Simulation summary

Task: estimate the r2SCAN+U, with Ce³⁺ and U = 5 eV result for double perovskite Cs2NaCeCl6 (U: 5, valence: 3).
Answer: highest filled 4f level in r2SCAN+U -0.1 eV and r2SCAN+U energy of the lowest unoccupied 4f state 5.9 eV